{"formula": "gaseous GeH(NMe2)2⁺", "case": "cation of: bis(dimethylamido)hydridogermanium", "xc": "ωB97M-V//ωB97X-D3(BJ)", "multiplicity of the most stable spin state": 1}
{"formula": "glassy InGaZnO4", "case": "Zn atom (bonded to 4 O; 2.71 Å from the defect) at an O vacancy holding two H (charge +2; as one H on metal and a hydroxyl; the missing O was bonded to 2 In, 1 Ga and 1 Zn; nearest metals In at 2.0 Å, Zn at 2.1 Å, Ga at 2.3 Å, In at 2.8 Å and Zn at 3.2 Å)", "xc": "r2SCAN", "remark": "not checked against measurements; a learned potential made the glass; without the cell's charged background, about 0.2 eV higher per unit of positive charge; with the core hole its sign may differ", "initial-state ΔBE(Zn 1s) vs. the Zn mean in the defect-free film [eV]": 0.21, "defect-induced initial-state shift in the Zn 1s binding energy of the same atom [eV]": 0.29}
{"formula": "amorphous phase of In-Ga-Zn-O with 3:1:2 cation stoichiometry", "case": "O atom (bonded to 1 In, 1 Ga and 1 Zn; 3.18 Å from the defect) at an O vacancy (charge 0; the missing O was bonded to 1 In, 1 Ga and 2 Zn; nearest metals Ga at 1.7 Å, Zn at 1.8 Å, Zn at 1.9 Å, In at 2.6 Å and Ga at 3.3 Å)", "xc": "LAK on r2SCAN geometries", "remark": "such values missed their lab check; a learned potential made the glass", "¹⁷O C_Q [MHz]": 4.15}
{"formula": "attack of H2O2 on the oxidized zirconium nitride surface model Zr(OH)3-NHZr(OH)3 in water that cleaves Zr–N and leaves O–O intact", "case": "plus 3 explicit H2O, etchant conc. 1 M, route beginning with attachment of the incoming group to the metal", "xc": "ωB97M-V/C-PCM//B3LYP-D4", "remark": "this method missed its lab check; the change with temperature is unreliable; the metal has fewer neighbors than in many solids, so may react far more easily than its film; the metal may hold too few waters; ωB97M-V's barriers on metals are below measured ones; forms with a further bridge, which can be much lower, were left out", "decadic logarithm of the Eyring–Polanyi rate per bond in s⁻¹ at 80 °C with etchant at 1 mol dm⁻³": 1.9}
{"formula": "H-covered Si0.5Ge0.5(001)-2×1, strained to the lattice of Si (−2.0%)", "case": "reaction H* + H* → H2(g) (recombinative desorption) at the two atoms of one dimer (Si-H and Si-H), 2.36 nm² cell", "xc": "transition-state theory on ωB97M-V//r2SCAN+rVV10", "remark": "r2SCAN+rVV10 missed its lab check on barriers; one random arrangement of the alloy", "log10 of the rate constant in s⁻¹ at 400 °C": -8.0, "log10 of the rate constant in s⁻¹ at 600 °C": -3.0, "log10 of the rate constant in s⁻¹ at 800 °C": 0.1, "log10 of the rate constant in s⁻¹ at 1000 °C": 2.2}
{"formula": "CH3I adsorbed on Al-terminated theta-CuAl2(001)", "xc": "rev-vdW-DF2", "remark": "this method missed its lab check", "chemisorption or physisorption energy (negative if bound) [eV]": -0.53, "formation energy (gas-phase references: CH4, HI, H2) [eV]": 0.13}
{"formula": "NH2/NH-terminated β-Si3N4(0001) (6.0 NH2 nm⁻², 6.0 NH nm⁻²)", "case": "band of the symmetric Si-C stretch of CH3 bonded to Si (mixed with the Si-N stretch of N bonded to two C and Si; one mode per cell) at the reacting site after the step N-H* + SiMe2(NMe2)2 → N-SiMe2(NMe2)* + HNMe2, 1.5 nm² supercell", "xc": "PBEsol", "remark": "not checked against measurements; the product may have lower forms; rough, from few k-points", "infrared band strength per cell, summed over the two in-plane axes [km/mol]": 52}
{"formula": "pristine iridium (111) substrate", "case": "O atom (bonded to S, and to Ir of the surface) of intact adsorbed SO2, at a coverage of 0.98/nm²", "xc": "r2SCAN ΔSCF on r2SCAN+rVV10 geometries", "remark": "not checked against measurements", "O 1s binding energy shift relative to O bonded to S in gas-phase SO2 (work function of the adsorbate-free surface added) [eV]": -4.07, "initial-state O 1s chemical shift referenced to S-bonded O in the free SO2 molecule, after adding the surface's pre-adsorption work function [eV]": -0.13, "final-state contribution to the O 1s core-level shift relative to O bonded to S in gas-phase SO2, with the work function of the adsorbate-free surface added [eV]": -3.94}
{"formula": "In substituting for one Co atom at a depth of 4.3 Å in Co/Si-terminated CoSi(100)", "xc": "r2SCAN+rVV10 on rescaled rev-vdW-DF2 geometries", "remark": "the same calculation in rev-vdW-DF2 missed its lab check on pure metals; the slab may have a lower magnetic state; the clean slab may be magnetic", "substitution energy ΔE_sub (In source: InH3 gas minus 3/2 H2, Co sink: bulk ferromagnetic Co) [eV]": 2.37}
{"formula": "coincidence interface of Mo(110) with Al-terminated α-Al2O3(0001)", "case": "11:4 coincidence cell, rotation angle 7.1°, Al2O3 strained by 2.4% and -3.9%", "xc": "PBEsol", "remark": "the same calculation in r2SCAN missed its lab check; an idealized interface; the partner is strained, as a thick film wouldn't be", "work of adhesion [J/m^2]": 1.62, "work of separation for cleavage at the interface, each surface retaining its interfacial atoms [J/m^2]": 2.32}
{"formula": "h-boron nitride", "sg": "P63/mmc, hexagonal", "case": "K at the B position (KB)", "xc": "r2SCAN+rVV10 with HSE06 band edges + a polaron self-interaction correction", "remark": "the host's gap may be too narrow", "(2-/1-) defect level above the top of the valence band [eV]": 3.67, "(2-/1-) defect level below the bottom of the conduction band [eV]": 1.84}
{"formula": "indium nitride (InN)", "sg": "P63mc, hexagonal", "case": "I2 stacking fault on (0001)", "xc": "LDA on r2SCAN geometries", "remark": "the same calculation in r2SCAN missed its lab check", "fault energy per unit area [mJ/m²]": 68.9}
{"formula": "alpha-quartz SiO2", "sg": "P3221", "case": "N on O's site next to interstitial Cu, charge +1, spin 1/2, about C1 symmetry, nucleus: O with 2 Si at 1.63 to 1.64 Å, 2.64 Å from the atom with the most spin", "xc": "HSE06", "¹⁷O Fermi contact term [MHz]": -11.4, "b(¹⁷O) in A∥ = a + 2b [MHz]": -2.67, "e²qQ/h for ¹⁷O [MHz]": -5.06, "quadrupolar asymmetry parameter ηQ": 0.54, "spin density integrated over the atom's Voronoi cell [electrons]": 0.013, "net s-electron spin within the atom's projector augmented-wave sphere [electrons]": 0.001}
{"formula": "the gas-phase ligand exchange Pt(MeCp)(CH3)3 + AlH3 → PtH(MeCp)(CH3)2 + AlH2(CH3)", "xc": "r2SCAN-D4//ωB97X-D3(BJ)", "remark": "not checked against measurements", "relative enthalpy ΔH of the singlet TS in step 1 of 2 at 298 K (separated reactants as zero) [kJ/mol]": 17.3}
{"formula": "polar orthorhombic Hf0.5Zr0.5O2 (space group 29) with a cation-site Ce fraction of 6.25%", "case": "biaxially strained (-1%) (001) film, single Hf15Zr15Ce2O64 SQS, coherent polarization reversal by exchange of the polar and nonpolar spacer layers", "xc": "LDA", "remark": "the same calculation in r2SCAN+rVV10 missed its lab check; real films switch at far lower fields", "theoretical intrinsic coercivity from the steepest slope of the polarization-reversal path, forward [MV/cm]": 11.6, "intrinsic Ec from the steepest slope of the path (backward) [MV/cm]": 11.5}
{"formula": "O vacancy in a TiN(001)/monoclinic HfO2(010)/TiN(001) stack", "case": "2.2 angstrom from the electrode's outer atomic plane at interface no. 2, bonding partners 4 Hf and 1 Ti, 9.4×10¹³ per square centimetre", "xc": "r2SCAN", "remark": "one site in one model; not checked against measurements", "E_f(EF,electrode) relative to molecular O2 [eV]": 6.11, "energy to scavenge this O into the electrode by exchange with an inner N, which moves towards or into the interface (ΔE < 0 favourable) [eV]": 6.20, "O scavenging energy with this site's O substituting at an already empty N site in the electrode (negative = energy gain) [eV]": 1.54, "segregation energy of this site's O to the nearer interface (negative = segregation favored) [eV]": 0.23}
{"formula": "a free-standing (101) film of 4 cation layers cut from anatase (I41/amd) TiO2", "case": "2×1 cell, with 2 H2O taken up on each face per 39 Å² cell", "xc": "one-shot HSE06 on r2SCAN+rVV10 orbitals and geometries", "remark": "not checked against measurements; sensitive to the arrangement of H; one-shot gaps come out too wide in this compound; the k-mesh can miss a band edge", "bulk-referenced electron affinity (average of the two surfaces) [eV]": 3.29}
{"formula": "Ti5Si3", "sg": "P63/mcm", "case": "interstitial Ti", "xc": "PBEsol", "remark": "not checked against measurements; its lowest form is Ti on Si's site plus Si interstitial", "defect formation energy (effective), E_f^eff, for the on-stoichiometry crystal at 300 °C [eV]": 2.45, "binding energy of the complex (Ti on Si's site and Si interstitial, positive if bound) [eV]": 0.44}
{"formula": "LuPtGe", "sg": "Pnma, orthorhombic", "case": "r²SCAN meta-GGA geometry, axes labelled c, a, b from longest to shortest", "xc": "r2SCAN+SOC + Boltzmann transport with a constant mean free path", "remark": "not checked against measurements", "three-axis-averaged transverse orbital Δρ/ρ(0) at Bℓ = 100 T nm (ℓ the mean free path) [%]": 3.1, "three-axis-averaged transverse orbital Δρ/ρ(0) at Bℓ = 1000 T nm (ℓ the mean free path) [%]": 74, "orbital Δρ/ρ (B ∥ I, three-axis average, Bℓ = 100 T nm) [%]": 1.2, "orbital Δρ/ρ (B ∥ I, three-axis average, Bℓ = 1000 T nm) [%]": 19}
{"formula": "dissociation of adsorbed NbCl5 into NbCl4* and Cl* on Si-terminated NbSi2(10-12)", "xc": "optB88-vdW//rev-vdW-DF2", "remark": "this method puts whole depositions too far uphill", "energy change of the surface reaction, each species adsorbed on its own [eV]": -0.60}
{"formula": "rutile germanium dioxide", "case": "Al at the Ge position (AlGe), lowest-energy structure taken separately for each charge", "xc": "HSEsol", "remark": "not checked against measurements", "(1-/0) defect level above the top of the valence band [eV]": 0.16, "∂(ε(0/-1) − E_VBM)/∂P [meV/GPa]": -3, "∂(E_CBM − ε(0/-1))/∂P [meV/GPa]": 55}
{"formula": "amorphous phase of In-Ga-Zn-O with 1:2:1 cation stoichiometry", "case": "interstitial H (charge 0; with a neutral H atom or a hole on O)", "xc": "LAK on r2SCAN geometries", "remark": "not checked against measurements; a learned potential made the glass; such forms are almost never the stable ones; some sites aren't minima in HSE06; some sites ionize in HSE06", "σ of the entire EPR pattern (In, Ga and H hfs), avg. of 9 sites [mT]": 19.6, "minimum standard deviation of the full EPR spectrum due to In, Ga and H hyperfine coupling among 9 sites [mT]": 13.8, "standard deviation σ of the entire electron paramagnetic resonance spectrum due to indium, gallium and hydrogen hyperfine splittings, largest of 9 sites [mT]": 27.9, "1σ dispersion across 9 sites of the root-mean-square width of the complete electron paramagnetic resonance spectrum from In, Ga and H hyperfine couplings [mT]": 3.8}
{"formula": "4H-SiC", "sg": "P63mc", "case": "interstitial Si, 4H polytype, charge 0, Cs symmetry, local vibrational mode: the highest of 4 found about its light atoms, mainly a stretch of C-Si", "xc": "RPBE at r2SCAN's lattice", "remark": "further local modes may be missing", "harmonic vibrational wavenumber [cm^-1]": 1019}
{"formula": "gas-phase reaction Hf(vinyl)(NMe2)3 → Hf(NMe2)3 + vinyl", "xc": "a collision-limit estimate on CCSD(T)//PBE0-D3(BJ)", "remark": "not checked against measurements", "log10(k∞,max/s⁻¹) at 200 °C": -22.2, "log10(k∞,max/s⁻¹) at 300 °C": -15.0, "log10(k∞,max/s⁻¹) at 400 °C": -10.0}
{"formula": "wurtzite AlN with In on 16.7% of the cation sites, with the dopants filling adjacent basal planes in turn", "case": "stress-free, Al40In8N48 cell", "xc": "r2SCAN+rVV10", "mean Z*⊥(Al), perpendicular to c [e]": 2.54, "mean transverse (Born) effective charge Z*T of Al for displacement and polarization along c [e]": 2.78, "mean Z*⊥(In), perpendicular to c [e]": 2.68, "mean transverse (Born) effective charge Z*T of In for displacement and polarization along c [e]": 2.47, "mean Z*⊥(N), perpendicular to c [e]": -2.57, "mean transverse (Born) effective charge Z*T of N for displacement and polarization along c [e]": -2.73}
{"formula": "arsenic triselenide (As2Se3)", "sg": "C2/m, monoclinic", "case": "interstitial Si (Si_i)", "xc": "G0W0@r2SCAN + r2SCAN+rVV10 relaxation energies", "remark": "a lower state may be missing; a charge may not be stable; not converged with the cell's size; not checked against measurements", "(1+/2+) defect level above the top of the valence band [eV]": 0.88}
{"formula": "single Mn atom on suspended graphene with a hexavacancy (one C6 ring missing) whose 6 rim atoms are each saturated with one F", "xc": "RPBE on r2SCAN+rVV10 geometries", "remark": "the same calculation in r2SCAN+rVV10 missed its lab check; a lower state that displaces an atom of the sheet isn't counted", "adsorption energy at the most stable site, relative to the isolated atom (positive = bound) [eV]": 0.01, "ΔE at the most stable site, relative to an adatom on the defect-free sheet [eV]": -0.25}
{"formula": "freestanding (110)-oriented monoclinic Hf0.5Zr0.5O2 (P21/c) thin film with a thickness of 8 cation layers", "case": "alternating planes of hafnium and zirconium, subjected to a biaxial strain of -3%, pristine surfaces", "xc": "HSE06 on r2SCAN+rVV10 geometries", "remark": "not checked against measurements; the k-mesh can miss a band edge", "E_vac − E_CBM(bulk) at the surface with the higher vacuum level [eV]": 1.21, "χ (bulk CBM, lower-E_vac side) [eV]": 1.16}
{"formula": "clean CuO(111) slab", "case": "ligand transfer O* + NbF5 → O-NbF4* + F*, which hands F to a top Cu atom (originally bonded to 3 O), surface unit cell of 1.39 nm²", "xc": "HSE06-D3(BJ)//r2SCAN+rVV10", "remark": "not checked against measurements; a higher saddle may lie on the way; r2SCAN+rVV10 distorts this crystal's cell", "E(TS) − E(adsorbed state) [eV]": 0.39, "ΔETS (relative to the separated reactants) [eV]": -2.13, "energy barrier for the back reaction [eV]": 0.25}
{"formula": "adsorbed CO2 on Si-terminated tetragonal WSi2(112)", "xc": "detailed balance with unit sticking on optB88-vdW//rev-vdW-DF2", "remark": "the same calculation in rev-vdW-DF2 missed its lab check on binding energies", "base-10 logarithm of the desorption rate constant in s⁻¹ at 200 °C": 6.7, "base-10 logarithm of the desorption rate constant in s⁻¹ at 300 °C": 8.4, "base-10 logarithm of the desorption rate constant in s⁻¹ at 400 °C": 9.6}
{"formula": "interstitial O in amorphous In-Ga-Zn oxide (In:Ga:Zn = 3:2:1)", "case": "at a site where it rests at charge 0 as a peroxide ion, with O bonded to Ga at 1.94 Å, Ga at 2.00 Å, and O bonded to Zn at 1.97 Å, Zn at 2.35 Å", "xc": "HISS", "remark": "a learned potential made the glass; not checked against measurements, and a related check on crystals missed; a single hole may be bound too weakly; one site in one model", "(1-/0) defect level below the bottom of the conduction band [eV]": 1.15, "(2-/1-) defect level below the bottom of the conduction band [eV]": 1.36, "(1-/0) defect level above the top of the valence band [eV]": 2.30, "(2-/1-) defect level above the top of the valence band [eV]": 2.09}
{"formula": "amorphous In-Ga-Zn oxide (In:Ga:Zn = 2:3:1)", "case": "Ga atom (neighbours O at 1.79, 1.82, 1.88 and 1.96 Å; nearest metal In at 2.93 Å; 3.06 Å from the defect) at an O vacancy (charge +2; the missing O was bonded to 1 In, 1 Ga and 1 Zn; nearest metals In at 2.8 Å, Zn at 2.9 Å, Ga at 3.1 Å, In at 3.3 Å and Ga at 3.5 Å)", "xc": "LAK on r2SCAN geometries", "remark": "such values missed their lab check; a learned potential made the glass; includes a lasting rearrangement of the glass", "⁷¹Ga C_Q [MHz]": 28.7, "ηQ": 0.87}